{"compound": "GeTe", "system": "sheet", "method": "LDA", "conduction band minimum below the vacuum level [eV]": 3.7}